DFT results

According to HSE06 (partly with r2SCAN force constants) + T-matrix and Boltzmann transport, W incorporated on the Al sublattice in AlN (charge +1, 2 unpaired electrons, no free-carrier scattering, averaged over directions) (remark: the same calculation in r2SCAN missed its lab check on dopants that give free carriers; the defect's scattering is probably a little low; leaves out scattering by the defect's spin or reorientation) has a lattice thermal conductivity at room temperature for a defect concentration of 1 × 10¹⁷ cm⁻³ of 336 W m-1 K-1, a lattice thermal conductivity (LTC) with 1 × 10^18 defects/cm^3 at room temperature of 313 W m-1 K-1, a κL at room temperature with 1 × 10¹⁹ defects/cm³ of 237 W m-1 K-1, a κL at room temperature with 1 × 10²⁰ defects/cm³ of 107 W m-1 K-1 and a lattice thermal conductivity κL (300 K, 1e21 defects/cm³) of 26.6 W m-1 K-1.

At the PBEsol (partly with r2SCAN force constants) + T-matrix and Boltzmann transport level, Rh incorporated on the Si sublattice in 3C-SiC (charge +1, no free-carrier scattering) (remark: the same calculation in r2SCAN missed its lab check on dopants that give free carriers; the defect's scattering is probably a little low; may not be converged in the phonon mesh; from a small supercell, whose images affect the defect strongly) shows a lattice thermal conductivity at room temperature for a defect concentration of 1 × 10¹⁷ cm⁻³ of 478 W m-1 K-1, a lattice thermal conductivity (LTC) with 1 × 10^18 defects/cm^3 at room temperature of 450 W m-1 K-1, a κL at room temperature with 1 × 10¹⁹ defects/cm³ of 361 W m-1 K-1 and a κL at room temperature with 1 × 10²⁰ defects/cm³ of 197 W m-1 K-1.

At the HSE06 (partly with r2SCAN force constants) + T-matrix and Boltzmann transport level, Ca incorporated on the Ga sublattice in GaAs (charge -1, no free-carrier scattering, 1e20 defects/cm³) (remark: the same calculation in r2SCAN missed its lab check on dopants that give free carriers; the defect's scattering is probably a little low; from a small supercell, whose images affect the defect strongly) shows a 300 K lattice thermal conductivity with phonon MFPs boundary-limited to 20 nm of 5.60 W m-1 K-1, a 300 K lattice thermal conductivity with phonon MFPs boundary-limited to 100 nm of 10.3 W m-1 K-1 and a 300 K lattice thermal conductivity with phonon MFPs boundary-limited to 1000 nm of 15.9 W m-1 K-1.

At the r2SCAN + T-matrix and Boltzmann transport level, a vacancy on the As sublattice of InAs (charge +3, no free-carrier scattering) (remark: this method missed its lab check on dopants that give free carriers; the defect's scattering is probably a little low; the host's gap nearly or wholly closes in this functional; a lower structure may have been missed; this charge state may not be the stable one) shows a lattice thermal conductivity at room temperature for a defect concentration of 1 × 10¹⁷ cm⁻³ of 24.0 W m-1 K-1, a lattice thermal conductivity (LTC) with 1 × 10^18 defects/cm^3 at room temperature of 22.7 W m-1 K-1, a κL at room temperature with 1 × 10¹⁹ defects/cm³ of 16.8 W m-1 K-1, a κL at room temperature with 1 × 10²⁰ defects/cm³ of 8.24 W m-1 K-1 and a lattice thermal conductivity κL (300 K, 1e21 defects/cm³) of 3.21 W m-1 K-1.

According to HSE06 (partly with r2SCAN force constants) + T-matrix and Boltzmann transport, interstitial Fe in MgO (Fm-3m) (charge +2, 4 unpaired electrons, no free-carrier scattering) (remark: the same calculation in r2SCAN missed its lab check on dopants that give free carriers; the defect's scattering is probably a little low; leaves out scattering by the defect's spin or reorientation) has a lattice thermal conductivity at room temperature for a defect concentration of 1 × 10¹⁷ cm⁻³ of 54.8 W m-1 K-1, a lattice thermal conductivity (LTC) with 1 × 10^18 defects/cm^3 at room temperature of 54.3 W m-1 K-1, a κL at room temperature with 1 × 10¹⁹ defects/cm³ of 50.1 W m-1 K-1, a κL at room temperature with 1 × 10²⁰ defects/cm³ of 31.3 W m-1 K-1 and a lattice thermal conductivity κL (300 K, 1e21 defects/cm³) of 10.3 W m-1 K-1.

According to r2SCAN + T-matrix and Boltzmann transport, La incorporated on the B sublattice in cubic BN (F-43m) (neutral) (remark: this method missed its lab check) has a lattice thermal conductivity at room temperature for a defect concentration of 1 × 10¹⁷ cm⁻³ of 807 W m-1 K-1, a lattice thermal conductivity (LTC) with 1 × 10^18 defects/cm^3 at room temperature of 768 W m-1 K-1, a κL at room temperature with 1 × 10¹⁹ defects/cm³ of 600 W m-1 K-1, a κL at room temperature with 1 × 10²⁰ defects/cm³ of 245 W m-1 K-1 and a lattice thermal conductivity κL (300 K, 1e21 defects/cm³) of 56.6 W m-1 K-1.

According to HSE06 (partly with r2SCAN force constants) + T-matrix and Boltzmann transport, Si incorporated on the Ga sublattice in GaP (charge +1, no free-carrier scattering, 1e20 defects/cm³) (remark: the same calculation in r2SCAN missed its lab check on dopants that give free carriers; the defect's scattering is probably a little low) has a 300 K lattice thermal conductivity with phonon MFPs boundary-limited to 20 nm of 7.17 W m-1 K-1, a 300 K lattice thermal conductivity with phonon MFPs boundary-limited to 100 nm of 17.8 W m-1 K-1 and a 300 K lattice thermal conductivity with phonon MFPs boundary-limited to 1000 nm of 43.5 W m-1 K-1.

According to HSE06 (partly with r2SCAN force constants) + T-matrix and Boltzmann transport, H incorporated on the O sublattice in corundum (Al2O3) (charge -1, H relaxed off the site, like an interstitial beside a vacancy, no free-carrier scattering, averaged over directions) (remark: the same calculation in r2SCAN missed its lab check on dopants that give free carriers; the defect's scattering is probably a little low) has a lattice thermal conductivity at room temperature for a defect concentration of 1 × 10¹⁷ cm⁻³ of 37.3 W m-1 K-1, a lattice thermal conductivity (LTC) with 1 × 10^18 defects/cm^3 at room temperature of 37.2 W m-1 K-1, a κL at room temperature with 1 × 10¹⁹ defects/cm³ of 35.9 W m-1 K-1, a κL at room temperature with 1 × 10²⁰ defects/cm³ of 28.5 W m-1 K-1 and a lattice thermal conductivity κL (300 K, 1e21 defects/cm³) of 14.3 W m-1 K-1.

At the r2SCAN + T-matrix and Boltzmann transport level, Na incorporated on the Si sublattice in β-Si3N4 (charge -3, no free-carrier scattering, 1e20 defects/cm³) (remark: this method missed its lab check on dopants that give free carriers; the defect's scattering is probably a little low; this method makes the pure crystal's conductivity far too high) shows a κ_lat perpendicular to c at room temperature of 51.9 W m-1 K-1 and a κL ∥ c at room temperature of 91.9 W m-1 K-1.

At the PBEsol (partly with r2SCAN force constants) + T-matrix and Boltzmann transport level, Al on Ga's site in β-Ga2O3 (C2/m) (tetrahedral Ga site, neutral, 1e20 defects/cm³, averaged over directions) (remark: the same calculation in r2SCAN missed its lab check) shows a 300 K lattice thermal conductivity with phonon MFPs boundary-limited to 20 nm of 5.54 W m-1 K-1, a 300 K lattice thermal conductivity with phonon MFPs boundary-limited to 100 nm of 9.00 W m-1 K-1 and a 300 K lattice thermal conductivity with phonon MFPs boundary-limited to 1000 nm of 13.6 W m-1 K-1.

According to PBEsol (partly with r2SCAN force constants) + T-matrix and Boltzmann transport, Nb incorporated on the Sn sublattice in rutile SnO2 (P42/mnm) (charge +1, no free-carrier scattering, 1e20 defects/cm³, averaged over directions) (remark: the same calculation in r2SCAN missed its lab check on dopants that give free carriers; the defect's scattering is probably a little low; the change in the bonds probably reaches beyond the atoms calculated) has a κL (300 K, defect IFC perturbation only) of 32.7 W m-1 K-1.

At the PBEsol (partly with r2SCAN force constants) + T-matrix and Boltzmann transport level, Nb on Si's site in diamond cubic Si (Fd-3m) (charge -1, 2 unpaired electrons, no free-carrier scattering, 1e20 defects/cm³) (remark: the same calculation in r2SCAN missed its lab check on dopants that give free carriers; leaves out scattering by the defect's spin or reorientation; from a small supercell, whose images affect the defect strongly) shows a 300 K lattice thermal conductivity with phonon MFPs boundary-limited to 20 nm of 10.9 W m-1 K-1, a 300 K lattice thermal conductivity with phonon MFPs boundary-limited to 100 nm of 19.2 W m-1 K-1 and a 300 K lattice thermal conductivity with phonon MFPs boundary-limited to 1000 nm of 28.6 W m-1 K-1.